Within DFT-r2SCAN, a (100)-oriented surface of Cu3Au-type Ir₃Nb (top layer half a plane of Ir, then NbIr) is found to have an Ir surface-atom displacement along the outward normal, referenced to the slab center of -0.27 Å.
A (10-11)-oriented surface of AlB2-type chromium diboride (space group No. 191) (top layer B, then Cr) was studied in DFT-r2SCAN, where its B surface-atom displacement along the outward normal, referenced to the slab center equals -0.05 Å.